DFT results

According to r2SCAN (VASP, relaxed, repeats: 2x1x1, spin orbit: False), the Te diffusion hop along the As_O–Si⁴⁺–(CH2)_O path in a-SiO2 (model E, around site 31, ∠Si–O–Si = 120° and 120°) has an E_f (relative to the atom in c-Si) of -1.73 eV.

At the r2SCAN (VASP, relaxed, arrangements: 6, force limit: 0.015) level, B diffusion (q = +1) via O-Si⁴⁺-O around site 34 in thick, rough SiO2/Si(001) interface model C (Si-O-Si bond angles of 150° and 149°) shows a total-energy change for the migration step of -1.64 eV.

According to PET-MAD (a learned potential, grain ang: 18, relaxed ang: 13), a 2-fold supercell of the Σ5(210) iridium grain boundary with phosphorus and boron co-segregated to interstitial sites 1 and 2 respectively has an E_seg per defect of -1.20 eV and a GB excess volume of 0.736 Å.

According to DFT-r2SCAN, the C_Si defect coordinated to 3 Ge and 1 Si at site 1 in plane 3 of Si0.5Ge0.5/a-Ti0.50(Si,Ge)0.50 junction sample 17 has a volume expansion caused by the dopant of -13.0 Å3, an energy left over after taking out the dopant atom of -3e-05 eV and a residual volume change after dopant removal (absolute value) of 0.30 Å3.

According to r2SCAN (our DFT code, four layers), O adsorbed on monolayer Co on Ni(111) under +3% strain has an adsorption energy of oxygen at a coverage of 1/4 ML of -3.04 eV and an energy of adsorption of additional oxygen from 1/4 up to 1/2 monolayer coverage of -1.99 eV.

According to r2SCAN (VASP, free layers: 2, k points: 18, layers: 4), oxygen chemisorbed on a one-atom-thick tungsten overlayer on the (110) face of molybdenum has an adsorption energy of oxygen at a coverage of 1/4 ML of -4.24 eV and a ΔΦ at 1/4 ML of -0.16 eV.

According to BEEF-vdW (VASP), O2 on Nb(110), with oxygen at 3/8 ML, away from the pair has an O2 dissociation barrier of 0.00 eV, an adsorption energy of dissociatively adsorbed O2 of -9.12 eV and a φ of the starting surface before O2 is added of 4.85 eV.

According to r2SCAN (our DFT code, on a learned potential's structure, grain ang: 16, mesh ang: 32, relaxed ang: 10), a (10-11) grain boundary in Ru with O in hole 1, in a 2-fold cell has an E_seg per defect of -0.77 eV.

According to HSE06 (VASP, unrelaxed, k points: 2), an amorphous Ti0.50(Si,Ge)0.50 contact to Si0.5Ge0.5 (sample 13) with one Ge atom in the film (site 1, coordinated to 5 Ti and 1 Ge) replaced by Ga has an impurity segregation energy from the bulk of -0.79 eV and an electron barrier height shift of 0.012 eV.

At the CCSD(T) (PySCF, basis: cc-pV(T+d)Z) level, the insertion SiHCl + H3Si–NH2 → H3Si–SiHCl–NH2 shows a binding energy E_b of the complex of 83.84 kJ/mol.

At the HSE06+SOC level, Si-site Se at the junction of amorphous Mo0.33Si0.67 with Si (sample no. 1, layer 1, site no. 2, local environment: 2 Mo, 3 Si) shows an impurity segregation energy from the bulk of -2.07 eV and an electron barrier height shift of 0.140 eV.

At the HSE06 (VASP, on relaxed structures, arrangements: 3, test path: True) level, Si diffusion at the SiO2/Si(001) interface via the NH–Si⁴⁺–O path with NH replacing one O (model A, around 28, ∠Si–O–Si = 148° and 148°) shows a migration barrier of 0.72 eV.

According to BEEF-vdW (Quantum ESPRESSO, free layers: 2, k points: 12, layers: 4), O adsorbed on monolayer Ir on Pt(111) under -3% strain has an adsorption energy of oxygen at a coverage of 1/4 ML of -1.93 eV and an energy of adsorption of additional oxygen from 1/4 up to 1/2 monolayer coverage of -1.42 eV.

At the CCSD(T) (PySCF, jul-cc-pV(D+d)Z) level, the insertion of SnHF into H3Si-F shows a binding energy E_b of the complex of 39.68 kJ/mol.

According to PET-MAD (a learned potential), the Ge jump along Si(0)-Si(2+)-O in model A of the SiO2/Si(001) interface (entry 38, with Si-Si bond length 2.34 Å and Si-O-Si bond angle 143°) has an E_f (relative to the atom in c-Si) of 4.81 eV.

According to DFT-r2SCAN, the selenium impurity occupying silicon site 1 in plane 1, surrounded by 4 Si, at an amorphous Pt0.50Si0.50 contact on silicon (sample 1) has a volume expansion caused by the dopant of 4.51 Å3, an energy left over after taking out the dopant atom of 0.0018 eV and a residual volume change after dopant removal (absolute value) of 0.16 Å3.

According to LDA (SIESTA, on a learned potential's structure, basis: double-ζ polarised, mesh ang: 28, transmission mesh ang: 130), the Cu Σ5(210) grain boundary with C at interstitial site 2 has a specific GB resistivity γ of 0.936 fΩ m².

According to LDA (SIESTA, on a learned potential's structure, single-ζ), a Σ5(210) Cu grain boundary with C at interstitial site 2 and S at the loose substitutional site has a specific GB resistivity γ of 0.801 fΩ m².

According to PET-MAD (a learned potential), the Si hop via Si0–Si2+–O at the (001) Si/SiO2 interface (model A, entry 11, d_Si–Si = 2.33 Å, θ_Si–O–Si = 138°) has an E_f (relative to the atom in c-Si) of 3.35 eV.

At the a tunnelling model on HSE06+SOC level, the In_Si impurity at film site 22 in wide sample 4 of the Si/a-Ti0.50Si0.50 interface (local coordination 8 Ti + 2 Si) shows a log₁₀ of contact resistivity ρ_c in Ω-cm² of -8.04.

At the HSE06+SOC level, an amorphous Ti0.50(Si,Ge)0.50 contact to Si0.5Ge0.5 (sample 13) with one Ge atom in the film (site 1, coordinated to 5 Ti and 1 Ge) replaced by In shows an impurity segregation energy from the bulk of -1.10 eV and an electron barrier height shift of -0.037 eV.

According to LDA (CP2K, on a learned potential's structure, transmission mesh ang: 130), a 2-fold supercell of the molybdenum Σ3(111) grain boundary containing an open-site vacancy has a specific GB resistivity γ of 0.898 fΩ m².

At the HSE06+SOC level, As for Ge in plane 2 (site 3, with 1 Ge and 3 Si as neighbours) at a contact of amorphous Ti0.33(Si,Ge)0.67 on Si0.5Ge0.5, sample 3 shows an impurity segregation energy from the bulk of -0.85 eV and an electron barrier height shift of -0.615 eV.

At the HSE06 (our DFT code) level, O-covered Ni(111) under a strain of -4.5% shows an adsorption energy of oxygen at a coverage of 1/4 ML of -1.64 eV, an energy of adsorption of additional oxygen from 1/4 up to 1/2 monolayer coverage of -0.59 eV and a ΔΦ at 1/4 ML of 2.52 eV.